First-principles data

According to r2SCAN+rVV10, CuSn$_{3}$O$_{4}$ (#99) (under biaxial strain of +1% in the (001) plane) has an ε$_{zz}$ (z normal to the (001) plane) of -1.038 %.

At the PBE+D3(BJ) level, alpha-SnO (P4/nmm) (+1.2% biaxial strain in the (001) plane) shows an ε$_{zz}$ (z normal to the (001) plane) of -0.809 %.